First-principles data

ordered AlSb0.125As0.875 [F-43m, No. 216], point defect Ge(Al), site 16e of an ordered alloy, neighbours 3×As and 1×Sb, ⟨d⟩ = 2.49 Å
functional: DFT-r2SCAN
Q_Bader(Ge), q = +1: 0.41 e

Sc-terminated ScSi(010) surface with one Sc atom at 4.8 Å depth replaced by S, setting with b > a > c, off-site relaxation of S
functional: RPBE on rescaled rev-vdW-DF2 geometries
remark: the same calculation in rev-vdW-DF2 missed its lab check on pure metals
substitutional formation energy E_f (μ_S from gaseous H2S minus H2, μ_Sc from bulk solid Sc): 2.66 eV

180° DW on (010) in o-ZrO2 (Pca21), Pbca-like wall, tetragonal pattern reversed, no shift of polar layers, Δa/a = 0%, Δb/b = -3%
functional: LDA on r2SCAN+rVV10 geometries
remark: not checked against measurements
wall energy: -61.8 mJ/m²
domain-wall migration barrier for a one-step shift of the whole wall, with O staying in its cation tetrahedron: 487.6 mJ/m²

grain boundary diffusion of Si in bcc W along the Σ3(111)[1-10] symmetric tilt boundary
functional: DFT-PBEsol
remark: the same calculation in r2SCAN missed its lab check
diffusion activation energy along [1-10], including any defect formation: 2.34 eV
diffusion activation energy along [11-2], including any defect formation: 2.34 eV
minimum activation energy over directions, referenced to bulk diffusion: -2.64 eV
Q_gb,min − Q_bulk + E_seg: -4.04 eV

MoCl5* + SiI3* → MoCl4* + SiClI3* on Mo5Si3(110) (Si termination)
functional: optB88-vdW//rev-vdW-DF2
remark: this method puts whole depositions too far uphill; a bond is so stretched that an adsorbate may be little more than its pieces
reaction energy relative to isolated adsorbed species, without coadsorbate interactions: -0.84 eV

aluminum [Fm-3m, No. 225], (111) cleavage through a layer of substitutional Co on Al sites, Γ_Co = 3.63 nm⁻² (1 per 4 primitive 2D cells), cell charge q = 0, cleavage between atomic planes spaced by 2.30 Å, pre-cleavage state with Co in the host
functional: DFT-r2SCAN
remark: estimated from the stress that remains
elongation along the sheet normal: -0.21 Å

gaseous NCl2, name: nitrogen dichloride
functional: G0W0@ωB97X-D3(BJ)//ωB97X-D3(BJ)
remark: not checked against measurements
ionization energy of occupied level 13, counted from the highest, degenerate levels grouped: 22.5 eV
ionization energy of occupied level 14, counted from the highest, degenerate levels grouped: 26.6 eV
ionization energy of occupied level 15, counted from the highest, degenerate levels grouped: 30.2 eV
ionization energy of occupied level 16, counted from the highest, degenerate levels grouped: 31.0 eV

amorphous In-Ga-Zn oxide (In:Ga:Zn = 1:1:4), O atom (bonded to 1 In, 1 Ga and 1 Zn; 2.99 Å from the defect) at an O vacancy holding one H (charge +1; as H on metal; the missing O was bonded to 1 In and 2 Zn; nearest metals Zn at 1.7 Å, Zn at 1.7 Å, Zn at 2.8 Å, In at 3.0 Å and In at 3.3 Å)
functional: LAK on r2SCAN geometries
remark: such values missed their lab check; a learned potential made the glass; includes a lasting rearrangement of the glass
oxygen-17 quadrupolar coupling C_Q: 3.61 MHz

a-In–Ga–Zn–O with cation ratio In:Ga:Zn = 3:1:1, O atom (bonded to 2 In, 1 Ga and 1 Zn; 3.07 Å from the defect) at an O vacancy (charge +2; the missing O was bonded to 3 In and 1 Zn; nearest metals In at 2.5 Å, In at 2.6 Å, Zn at 2.7 Å, In at 2.9 Å and In at 3.4 Å)
functional: LAK on r2SCAN geometries
remark: such values missed their lab check; a learned potential made the glass
oxygen-17 quadrupolar coupling C_Q: 1.92 MHz

Si2Cl6 adsorbed on the I-precovered (4.8 nm⁻²), Si-terminated (112) surface of tetragonal MoSi2, 1.24 nm² of surface per periodic cell
functional: rev-vdW-DF2
remark: this method missed its lab check on clean surfaces
chemisorption or physisorption energy (negative if bound): -0.38 eV
change in E_ads with respect to the pristine surface (positive = less strongly bound): 0.20 eV

GaF3 in the amorphous phase, reaction Ga(HCOO)3* → Ga vacancy + Ga(HCOO)3(g) at a top Ga atom (originally bonded to 5 F), simulation cell with a 1.39 nm² cross-section parallel to the surface
functional: rev-vdW-DF2//r2SCAN+rVV10
remark: not checked against measurements; one site of one small amorphous model
E_des of the etch product: 2.37 eV

4H-silicon carbide [P63mc, No. 186], point defect Mn(Si), 4H, Si(k) site, charge state -1, 4 unpaired electrons
functional: DFT-r2SCAN
remark: rough, as its electronic state depends on the k-points
manganese–carbon distance for the 4 closest carbon neighbors: 2.01 Å

amorphous Si44O66 cell representing SiOₓ at x = 1.5, reaction Si-O + HCl → Si-Cl + H-O of one molecule with one Si-O bond, one reaction site chosen for its low-lying saddle point, scissile bond 1.66 Å, target Si with a first shell of 3 O and 1 Si, leaving O shared by 2 Si at an angle of 121°
functional: r2SCAN+rVV10
remark: barely checked against measurements; the glass is a bond-switching model; probably about 0.2 eV too low, to judge by coupled cluster on molecules; a higher saddle may lie on the way
energy of the transition state with respect to the separated reactants (free molecule and glass): 0.43 eV
activation barrier ΔE‡ referenced to the molecule's most stable precursor state at the bond: 0.53 eV

sublimation of crystalline CdI2 as intact molecules, 13-formula-unit primitive cell of the layered P3m1 crystal
functional: PBE0-D4//rev-vdW-DF2
remark: the same calculation in rev-vdW-DF2 missed its lab check on differences between like compounds
sublimation energy excluding zero-point and thermal contributions: 161.5 kJ/mol
sublimation enthalpy at 298 K from the static energy with a −2RT correction: 156.5 kJ/mol
van der Waals (D4) contribution to the static-lattice sublimation energy: 88.2 kJ/mol

β-gallium oxide [C2/m, No. 12], Cl(O)-N(O) pair, charge +1, spin 1/2, on the O site with 3 Ga at a mean 1.91 Å and the O site with 3 Ga at a mean 1.87 Å, about C1 symmetry, nucleus: O with 3 Ga at 1.84 to 1.97 Å, 2.67 Å from the atom with the most spin
functional: DD-PBE0 on HSE06 geometries
isotropic part of the ¹⁷O hyperfine tensor: -22.1 MHz
¹⁷O dipolar hyperfine coupling T (A∥ = a_iso + 2T): -9.40 MHz
oxygen-17 quadrupole coupling constant (QCC): 5.46 MHz
Voronoi spin population of the atom: 0.053 electrons

Na substituting for Ru in amorphous Ru50Ti50, mean of the per-site values
functional: RPBE on r2SCAN geometries
remark: not checked against measurements; a learned potential made the glass
substitution energy relative to bulk Na and bulk Ru: 2.70 eV

alpha-alumina, point defect Os(Al), charge +2, spin 3/2, about C3 symmetry, nucleus: Al with 6 O at 1.84 to 1.98 Å, 3.52 Å from the atom with the most spin, mean of 3 alike
functional: DFT-HSE06
Voronoi spin population of the atom: 0.003 electrons
integrated s spin density inside the atomic PAW sphere: 0.001 electrons
atomic p spin population ρ_p (PAW sphere): 0.001 electrons
integrated d spin density inside the atomic PAW sphere: 0.001 electrons

tetragonal (P4mm) PbZr0.5Ti0.5O3(001) sandwiched between short-circuited Pd(001) electrodes, 17 cation planes, PbO-terminated, ordered alloy, fcc Pd strained to the film, single domain
functional: r2SCAN+rVV10
remark: this method missed its lab check; an interface reacted; includes any change in the interface's bonding
Φ_n(P away from electrode) − Φ_n(P toward electrode): -0.24 eV
λ_eff of the electrode/film interface: -0.012 Å

non-crystalline SiO2 layer over a non-crystalline InGaZnO4 underlayer, O atom (bonded to 1 H at 0.97 Å, 1 Zn at 2.12 Å and 2 In at 2.16 to 2.26 Å; bonded to the added H; 2.1 Å into the amorphous InGaZnO4 from the interface) at a Ga vacancy with added 2 H (charge +1; 2.1 Å into the amorphous InGaZnO4 from the interface) in a stack
functional: HSE06 ΔSCF
remark: atoms' shifts narrowly missed their lab check; one small model of the interface; includes a wider rearrangement of the stack; an unsure alignment; atoms move off their sites
O 1s binding energy shift relative to the average inside the defect-free amorphous InGaZnO4: 1.75 eV

the gas-phase reaction InMeF2 → InF2 + Me
functional: a collision-limit estimate on CCSD(T)//PBE0-D3(BJ)
remark: not checked against measurements
upper-limit estimate of log10(k_∞ / s⁻¹) at T = 200 °C: -12.0
upper-limit estimate of log10(k_∞ / s⁻¹) at T = 300 °C: -6.8
upper-limit estimate of log10(k_∞ / s⁻¹) at T = 400 °C: -3.2

Si(111) surface with each topmost Si atom bonded to one H atom, etch step (*Si)3Si• + XeF2(g) → (*Si)3SiF + XeF(g) (the dangling bond taking F from XeF2), computational cell spanning 1.15 nm² in the surface plane
functional: RPBE//r2SCAN+rVV10
remark: r2SCAN+rVV10 missed its lab check on barriers; no saddle was found; other bonds change too; semilocal DFT tends to lower or remove radicals' barriers
overall activation energy (maximum energy rise from any state to any later state, desorption included): 2.20 eV

bare rutile SnO2(110), reaction Sn* + SiBr4(g) → [1 Si in Sn's place]* + SnBr4(g) at a top Sn atom (originally bonded to 5 O), 1.29 nm² cell
functional: HSE06-D3(BJ)//r2SCAN+rVV10
remark: not checked against measurements; sensitive to the slab's thickness
conversion reaction energy: -1.22 eV

SF6 on fluorinated anatase TiO2(101) (5.2 terminal and 5.2 bridging F per nm²), molecularly adsorbed at 0.86 per nm²
functional: ωB97M-V//r2SCAN+rVV10
remark: not checked against measurements
E_slab+ads − E_slab − E_ads,free: -0.24 eV

polar orthorhombic hafnium oxide [Pca21, No. 29], F(O)-Ti(Hf) pair, charge 0, spin 1/2, on the O site with 3 Hf at a mean 2.10 Å, about C1 symmetry, nucleus: O with 1 Ti at 2.10 Å and 3 Hf at 2.12 to 2.23 Å, 2.1 Å from the atom with the most spin
functional: r2SCAN on HSE06 geometries
remark: the electron may be partly the host's own; in a test radical the isotropic part was over 25% off the all-electron value
isotropic part of the ¹⁷O hyperfine tensor: 0.47 MHz
¹⁷O dipolar hyperfine coupling T (A∥ = a_iso + 2T): -2.24 MHz

Ti-substituted Pca2₁ Hf0.5Zr0.5O2, 12.5% of cation sites, uniform cation-plane-crossing switching path through Pbcm (oxygen crosses), (001) film, ε_biax = -2%, one quasirandom Hf14Zr14Ti4O64 cell
functional: HSE06 on r2SCAN+rVV10 geometries
calculated VBM–CBM gap (at the transition state): 4.7 eV

clean Pd(111), W atom (in F5W; bonded to 5 F, and to 3 Pd of the surface) of the adsorbed product of the step WF6 → WF5* + F*, adsorbed at an areal density of 0.95/nm²
functional: PBEsol ΔSCF on r2SCAN+rVV10 geometries
remark: its lab check passed, but had no case like this; its calibration, in a metal, may not carry over; the product may have lower forms; less sure for a transition metal in a compound
W 4f7/2 binding energy (referenced to the Fermi level, calibrated to one measured line): 34.07 eV

single O2 molecule in an interstitial position in amorphous In2O3, mean over sites next to voids
functional: HISS
remark: a learned potential made the glass; not checked against measurements; it may sooner change its charge at most sites; a lower hop is often missed; one hop doesn't show how mobile it is; the sites that gave a value needn't be typical
lowest single-hop diffusion barrier for O2 (q = 0): 1.53 eV

HfZrO4 [Pc], Sr on Hf's site next to Ta on Hf's site, an ordered alloy, in its lowest form at each charge
functional: DD-r2SCAN
remark: the spin is unsure; the pair may not be bound; its two charges lie on unlike sites or axes; not checked against measurements
(-3/-2) triple acceptor level above the valence band: 5.79 eV
dε(-2/-3)/dP, referenced to the VBM: 14 meV/GPa
∂(E_CBM − ε(-2/-3))/∂P: 0 meV/GPa

the reaction TiBr4* → TiBr3* + Br* on Al-terminated Al3Ti(110) precovered with 5.7 C2H5 per nm², 1.4 nm² cell
functional: RPBE//rev-vdW-DF2
remark: the barrier may be too high, as the path starts above the reactants' lowest state; the program warned about an electronic state; the layer rearranges into a higher form than its reference, and a lower one may exist; only an estimate, as no saddle converged
E_TS relative to the gas-phase reactant: 2.07 eV

a-InGaO (In:Ga = 1:2), O atom (bonded to 3 Ga; 2.09 Å from the defect) at interstitial H (charge -1; as a hydroxyl; nearest metals Ga at 2.4 Å, In at 2.8 Å, Ga at 2.9 Å, Ga at 3.1 Å and Ga at 3.4 Å)
functional: DFT-r2SCAN
remark: not checked against measurements; a learned potential made the glass; metals trap two of the electrons, and in HSE06 such forms are almost never as stable as charge +1; without the cell's charged background, about 0.2 eV higher per unit of positive charge; with the core hole its sign may differ
ΔE_B(O 1s, initial state) with respect to the pristine-film O average: 0.28 eV
O 1s binding energy shift in the initial-state approximation, relative to the same atom without the defect: 0.24 eV

one additional N atom incorporated in an amorphous W64B20N16 matrix, one cell, lowest-energy site, 5 × W at 2.00, 2.05, 2.12, 2.13, 2.23 Å, zero-point energy not included
functional: PBEsol on rescaled r2SCAN geometries
remark: not checked against measurements; a learned potential made the glass
solution energy E_sol at the lowest-energy site (per atom, referenced to N2 gas): -1.08 eV

initially clean Ru(10-10) after adsorption of 13.1 F atoms per nm², simulation cell with a 0.92 nm² cross-section parallel to the surface
functional: r2SCAN+rVV10
remark: r2SCAN+rVV10's magnetism here may be an artefact
number of severed backbonds in the slab cell: 0